DFT results

Formula & Symmetry & System & Theory & Remark & Result \\
\hline
As3Ga7P4 & Cm, monoclinic & S substituting for As (SAs) (site 2 of 3), substitution level 1/9 & DFT-LDA & - & calculated largest Eg near the Fermi energy 0.605 eV; calculated occupied-unoccupied gap 0.000 eV \\
Sb4Te7Y & P-3m1, trigonal & Si substituting for Sb (SiSb) (6-fold site), substitution level 1/12 & DFT (PBEsol) & doubtful: it includes the strain energy of another functional's geometry & energy of substitution 0.24 eV \\
LaMn3P4Rh3 & P-6m2, hexagonal & - & r2SCAN meta-GGA & - & net magnetic moment μ 0.60 μB/atom \\
Al9Cu2Ni2Pt2 & P-3m1, trigonal & Sn substituting for Al (SnAl) (next to 6 Ni), substitution level 1/27 & DFT (PBEsol) & - & energy of substitution 0.89 eV \\
MgSc3Se8Y3 & R-3m, rhombohedral & neutral Y vacancy (VY), supercell of 30 atoms & HSE06 hybrid DFT & - & mean density of states in a window of roughly ±0.4 eV centred on EF 0.227 states/eV per atom \\
SSb4Te5 & Cm, monoclinic & - & HSE06+D3 & - & calculated minimum direct band gap 0.391 eV \\
La6Se8Y & I4/mmm, tetragonal & neutral Se vacancy (VSe) (6-fold site), supercell of 30 atoms & r2SCAN meta-GGA & - & mean density of states in a window of roughly ±0.4 eV centred on EF 0.477 states/eV per atom \\
MnSc2Si2Ti & P-4m2, tetragonal & (001)-oriented surface, film 14.1 angstroms in thickness & MS0 & doubtful: it includes the strain energy of another functional's geometry & surface energy γ 1.11 J m⁻² \\
ScSe8Zr4 & R-3m, rhombohedral & neutral Se vacancy (VSe) (3-fold site), supercell of 26 atoms & r2SCAN meta-GGA & - & mean density of states in a window of roughly ±0.4 eV centred on EF 0.515 states/eV per atom \\
Ge4Pd7PtSi4 & Cm, monoclinic & well-separated dopants & r2SCAN+D3(BJ) & doubtful: it includes the strain energy of another functional's geometry & pair association energy (negative favors association) -0.079 eV \\
Ge2Ni4Si2Zr3 & Cm, monoclinic & - & r2SCAN meta-GGA & - & ρ 7.357 g cm⁻³; average nearest-neighbor distance ⟨dNN⟩ 2.459 Å; length of lattice vector a 14.33 Å; cell length b 3.885 Å; cell length c 6.438 Å; angle β between the conventional lattice vectors a and c 116.6 ° \\
CSSc2 & R-3m, rhombohedral & neutral C vacancy (VC), supercell of 28 atoms & HSE06 hybrid DFT & - & mean density of states in a window of roughly ±0.4 eV centred on EF 0.165 states/eV per atom \\
HfSe6TaZr & P3m1, trigonal & P substituting for Se (PSe) (site 2 of 6), substitution level 1/24 & PET-OMat-S (machine-learned potential) & doubtful: it includes the strain energy of another functional's geometry & energy of substitution 1.74 eV \\
MgSc2Sn & P4/mmm, tetragonal & neutral Sn vacancy (VSn), supercell of 32 atoms & r2SCAN meta-GGA & - & mean outward displacement of first-shell atoms from the defect site 0.010 Å; largest displacement of a host atom 0.071 Å \\
BiNi6Sn7 & Pm, monoclinic & Pb substituting for Sn (PbSn) (site 5 of 7), substitution level 1/14 & AM05 & doubtful: it includes the strain energy of another functional's geometry & energy of substitution 0.71 eV \\
Ag2GeSTe2 & Cmc2_1, orthorhombic & (010)-oriented surface, film 3.6 angstroms in thickness & DFT (PBEsol) & - & surface energy γ 0.22 J m⁻² \\